According to r2SCAN-D4/SMD//B3LYP-D4, Si–O bond rupture on acid hydrolysis of Si(OH)₃-OH with H₃O⁺ in aqueous medium (associative pathway, 6 additional explicit waters, etchant concentration 1 mol/L) (remark: this method missed its lab check; probably too high, as the hydronium must stay beside the bond) has a ΔG‡(25 °C, largest rise from reactants or any earlier minimum) of 58.3 kJ/mol and a log10 k (Eyring, per bond, k in s⁻¹, 25 °C, 1 M etchant) of 2.6.
According to PBE0-D3(BJ)/SMD//B3LYP-D4, the breaking of the Si-O bond in a cluster model of SiO₂, Si(OSiH₃)₃-OSiH₃, by H₃PO₄ with H₃O⁺ participation in the aqueous phase (extra explicit H2O: 3, etchant: 1 mol/L, preassociated, mechanism: associative) (remark: this method missed its lab check) has a ΔG‡(25 °C, largest rise from reactants or any earlier minimum) of 83.1 kJ/mol and a lg(k/s⁻¹) per bond from Eyring theory at 25 °C and c(preassociated etchant) = 1 mol/L of -1.8.
At the LC-ωPBE-D3(BJ)/SMD//B3LYP-D4 level, the aqueous cleavage of the Si-O bond of SiF-O at a corner of the cube Si8O12, whose other corners bear H (a cluster model of SiO2) by HF2⁻ (plus 3 explicit H2O, etchant conc. 1 M, proceeding associatively on a path other than the lowest found) (remark: this method missed its lab check) shows a ΔG‡(25 °C, largest rise from reactants or any earlier minimum) of 59.5 kJ/mol.
According to LC-ωPBE-D3(BJ)/SMD//B3LYP-D4, the aqueous cleavage of the Ge-Si bond of GeH2-Si on an edge of a ten-atom cage cut from silicon and capped with H, as on a (100) face, with Si elsewhere (a cluster model of SiGe) by F⁻ (3 added explicit waters, c(etchant) = 1 mol/L, direct no-adduct path instead of the lowest path located) (remark: this method missed its lab check; rough, as a constrained structure stands in for a saddle; ωB97M-V's barriers for Ge and SiGe are far above those from measured etch rates) has a ΔG‡(25 °C, largest rise from reactants or any earlier minimum) of 178.2 kJ/mol.
According to r2SCAN-D4/SMD//B3LYP-D4, the aqueous cleavage of the Si-N bond of SiF2-NH in the ring SiF2NH(SiH2NH)3 (a cluster model of silicon nitride) by H3PO4 (3 further explicit waters, etchant at 1 mol/L, an alternative to the lowest path found, associative path) (remark: this method missed its lab check; ωB97M-V's Si-N barriers are far below those from measured etch rates) has a ΔG‡(25 °C, largest rise from reactants or any earlier minimum) of 41.6 kJ/mol.
According to ωB97M-V/SMD//B3LYP-D4, the aqueous cleavage of the Si-O bond of SiF-O at a corner of the cube Si8O12, whose other corners bear H (a cluster model of SiO2) by HF with H3O⁺ (extra explicit H2O: 3, etchant: 1 mol/L, preassociated, mechanism: associative) (remark: this method missed its lab check) has a ΔG‡(25 °C, largest rise from reactants or any earlier minimum) of 75.7 kJ/mol and a lg(k/s⁻¹) per bond from Eyring theory at 25 °C and c(preassociated etchant) = 1 mol/L of -0.5.
According to r2SCAN-D4/SMD//B3LYP-D4, acid hydrolysis of the Si–N bond in the silicon nitride cluster model Si(NH₂)₂(OH)-NHSiH₃ by H₃O⁺ in aqueous solution (associative pathway, 6 additional explicit waters, etchant concentration 1 mol/L) (remark: this method missed its lab check; probably overstates the barrier, as another protonated group would leave first; ωB97M-V's Si-N barriers are far below those from measured etch rates) has a ΔG‡(25 °C, largest rise from reactants or any earlier minimum) of 59.0 kJ/mol and a log10 k (Eyring, per bond, k in s⁻¹, 25 °C, 1 M etchant) of 2.5.
At the ωB97M-V/C-PCM//B3LYP-D4 level, the cleavage of the Ge-O bond in GeF₃-OSi(OH)₃ (a model cluster for Ge silicate) by aqueous H₃PO₄ (plus 3 explicit H2O, etchant conc. 1 M, proceeding associatively on a path other than the lowest found) (remark: this method missed its lab check; rough, as a constrained structure stands in for a saddle) shows a ΔG‡(25 °C, largest rise from reactants or any earlier minimum) of 65.7 kJ/mol.
At the ωB97M-V/SMD//B3LYP-D4 level, the hydrolysis of the Si–F bond in Si(SiH₃)₃–F (a cluster model of halogen-etched silicon) in aqueous solution (associative reaction in pure water with 2 more waters included explicitly) (remark: this method missed its lab check) shows a ΔG‡(25 °C, largest rise from reactants or any earlier minimum) of 81.7 kJ/mol and a log10 of the reaction rate per bond in 1/s from the Eyring equation for pure water at 25 °C of -1.5.
At the ωB97M-V/SMD//B3LYP-D4 level, Si–N bond cleavage in SiF₃-N(CH₃)₂ (a cluster model of SiCN) by H₃PO₄ in aqueous solution (associative pathway, 3 additional explicit waters, etchant concentration 1 mol/L) (remark: this method missed its lab check; another path, with a much lower barrier, may be taken instead; rough, as its top isn't a saddle; ωB97M-V's Si-N barriers are far below those from measured etch rates) shows a ΔG‡(25 °C, largest rise from reactants or any earlier minimum) of 67.3 kJ/mol and a log10 k (Eyring, per bond, k in s⁻¹, 25 °C, 1 M etchant) of 1.0.
At the r2SCAN-D4/SMD//B3LYP-D4 level, the aqueous cleavage of the Si-O bond of SiF3-OAl(OH)3⁻ (a cluster model of a silicate of Al) by HF with H3O⁺ (extra explicit H2O: 3, etchant: 1 mol/L, preassociated, mechanism: associative) (remark: this method missed its lab check; the metal has fewer neighbors than in many solids, so may react far more easily than its film; the metal may hold too few waters; forms with a further bridge, which can be much lower, were left out) shows a ΔG‡(25 °C, largest rise from reactants or any earlier minimum) of 41.3 kJ/mol and a lg(k/s⁻¹) per bond from Eyring theory at 25 °C and c(preassociated etchant) = 1 mol/L of 5.6.
According to r2SCAN-D4/SMD//B3LYP-D4, Si nitride Si-N bond cleavage by HF₂⁻ (SiF₃-NHSiF₃ cluster, aqueous phase) (plus 3 explicit H2O, etchant conc. 1 M, proceeding associatively on a path other than the lowest found) (remark: this method missed its lab check; ωB97M-V's Si-N barriers are far below those from measured etch rates) has a ΔG‡(25 °C, largest rise from reactants or any earlier minimum) of 36.0 kJ/mol.
According to ωB97M-V/C-PCM//B3LYP-D4, the aqueous oxidation of the Ge-H bond of Ge(GeH3)3-H (a cluster model of germanium) by H2O2 with HCl (3 further explicit waters, etchant at 1 mol/L, its parts already together, one-step oxidation) (remark: this method missed its lab check; ωB97M-V's barriers for Ge and SiGe are far above those from measured etch rates) has a ΔG‡(25 °C, largest rise from reactants or any earlier minimum) of 136.9 kJ/mol and a lg(k/s⁻¹) per bond from Eyring theory at 25 °C and c(preassociated etchant) = 1 mol/L of -11.2.
At the ωB97M-V/C-PCM//B3LYP-D4 level, the aqueous cleavage of the Si-H bond of SiH(GeH3)(OH)-H (a cluster model of SiGe) by HF (3 further explicit waters, etchant at 1 mol/L, associative path) (remark: this method missed its lab check) shows a ΔG‡(25 °C, largest rise from reactants or any earlier minimum) of 73.5 kJ/mol and a log10 k (Eyring, per bond, k in s⁻¹, 25 °C, 1 M etchant) of -0.1.
At the ωB97M-V/C-PCM//B3LYP-D4 level, acidic Si–O hydrolysis (cluster: Si(OSiH₃)F₂-OSiH₃, model for: SiO₂, etchant: aq. H₃O⁺) (1 further explicit water, 1 mol/L etchant, associative path other than the lowest one found) (remark: this method missed its lab check; with so few waters the barrier may be far off) shows a ΔG‡(25 °C, largest rise from reactants or any earlier minimum) of 110.3 kJ/mol.
According to ωB97M-V/C-PCM//B3LYP-D4, the aqueous cleavage of the Si-Si bond of SiH2-Si on an edge of a ten-atom cage cut from silicon and capped with H, as on a (100) face (a cluster model of silicon) by acid hydrolysis with H3O⁺ (extra explicit H2O: 3, etchant: 1 mol/L, pathway: direct, no adduct) (remark: this method missed its lab check; probably too high, as the hydronium must stay beside the bond) has a ΔG‡(25 °C, largest rise from reactants or any earlier minimum) of 190.2 kJ/mol and a log10 k (Eyring, per bond, k in s⁻¹, 25 °C, 1 M etchant) of -20.5.
According to ωB97M-V/C-PCM//B3LYP-D4, aqueous-phase Ge–O bond cleavage by H2O in the Ge(OH)₃-OSiH₃ model cluster for the oxide of SiGe (associative reaction in pure water with 2 more waters included explicitly) (remark: this method missed its lab check) has a ΔG‡(25 °C, largest rise from reactants or any earlier minimum) of 69.5 kJ/mol and a log10 of the reaction rate per bond in 1/s from the Eyring equation for pure water at 25 °C of 0.6.
According to LC-ωPBE-D3(BJ)/SMD//B3LYP-D4, the Si–C bond-breaking reaction of SiF₃-CH₂Si(OH)₃ (a cluster modeling SiC or SiCO) with F⁻ in water (plus 3 explicit H2O, etchant conc. 1 M, proceeding associatively on a path other than the lowest found) (remark: this method missed its lab check; the vibrations don't confirm a saddle) has a ΔG‡(25 °C, largest rise from reactants or any earlier minimum) of 124.9 kJ/mol.
According to r2SCAN-D4/SMD//B3LYP-D4, the oxidative attack of aqueous H₂O₂, accompanied by the F⁻ ion, on the Ge–Si bond of the SiGe model cluster GeH(SiH₃)₂-SiH₃ (3 extra explicit H2O, preassociated etchant at 1 mol/L, multistep oxidation) (remark: this method missed its lab check; ωB97M-V's barriers for Ge and SiGe are far above those from measured etch rates) has a ΔG‡(25 °C, largest rise from reactants or any earlier minimum) of 61.6 kJ/mol and a lg(k/s⁻¹) per bond from Eyring theory at 25 °C and c(preassociated etchant) = 1 mol/L of 2.0.
According to LC-ωPBE-D3(BJ)/SMD//B3LYP-D4, the aqueous oxidation of the Ge-Si bond of GeH2(OH)-SiH3 (a cluster model of SiGe) by H2O2 with F⁻ (3 further explicit waters, etchant at 1 mol/L, its parts already together, an alternative to the lowest path found, multistep oxidation) (remark: this method missed its lab check; rough, as a constrained structure stands in for a saddle; ωB97M-V's barriers for Ge and SiGe are far above those from measured etch rates) has a ΔG‡(25 °C, largest rise from reactants or any earlier minimum) of 126.4 kJ/mol.
At the r2SCAN-D4/SMD//B3LYP-D4 level, the cleavage of the Si–Si bond in the Si cluster model Si(OH)₃-SiF₃ by aqueous F⁻ (associative pathway, 3 additional explicit waters, etchant concentration 1 mol/L) (remark: this method missed its lab check) shows a ΔG‡(25 °C, largest rise from reactants or any earlier minimum) of 25.5 kJ/mol and a log10 k (Eyring, per bond, k in s⁻¹, 25 °C, 1 M etchant) of 8.3.
According to ωB97M-V/C-PCM//B3LYP-D4, the Cl₂-induced oxidation in water of the In–As linkage in an In(OH)₂(H₂O)–AsH₂ cluster representing InAs (explicit solvation by 3 extra waters, 1 molar etchant, oxidation in more than one elementary step) (remark: this method missed its lab check; another path, with a much lower barrier, may be taken instead; rough, as its top isn't a saddle; the metal has fewer neighbors than in many solids, so may react far more easily than its film; the metal may hold too few waters; ωB97M-V's barriers on metals are below measured ones) has a ΔG‡(25 °C, largest rise from reactants or any earlier minimum) of 7.8 kJ/mol and a log10 k (Eyring, per bond, k in s⁻¹, 25 °C, 1 M etchant) of 11.4.
According to r2SCAN-D4/SMD//B3LYP-D4, the aqueous-phase reaction of the HF₂⁻ anion with the cyclic silicon nitride cluster SiF₂NH(SiH₂NH) that breaks the Si–N bond of SiF₂-NH (associative pathway, 3 additional explicit waters, etchant concentration 1 mol/L) (remark: this method missed its lab check; rough, as its top isn't a saddle; ωB97M-V's Si-N barriers are far below those from measured etch rates) has a ΔG‡(25 °C, largest rise from reactants or any earlier minimum) of 22.9 kJ/mol and a log10 k (Eyring, per bond, k in s⁻¹, 25 °C, 1 M etchant) of 8.8.
At the ωB97M-V/C-PCM//B3LYP-D4 level, the SiH₃-SiH₃/HF₂⁻ etch reaction (silicon cluster model, Si-Si bond breaking, aqueous) (extra explicit H2O: 6, etchant: 1 mol/L, pathway: direct, no adduct) (remark: this method missed its lab check) shows a ΔG‡(25 °C, largest rise from reactants or any earlier minimum) of 106.6 kJ/mol and a log10 k (Eyring, per bond, k in s⁻¹, 25 °C, 1 M etchant) of -5.9.